- Al/Sc-terminated L12 Al3Sc(110) with a flat, clean surface, primitive surface cell: DFT-r2SCAN (remark: not checked against measurements) fraction of electrons reflected into another band 0.15
- hcp Ru(10-10) with a flat, clean surface, cut with its top layer 1.56 Å above the next, primitive surface cell: DFT-r2SCAN (remark: not checked against measurements) fraction of electrons reflected into another band 0.36
- Si-terminated MnP-type RhSi(100) with a flat, clean surface, cut with its top layer 1.01 Å above the next (Rh) layer, primitive surface cell: DFT-r2SCAN (remark: not checked against measurements) fraction of electrons reflected into another band 0.02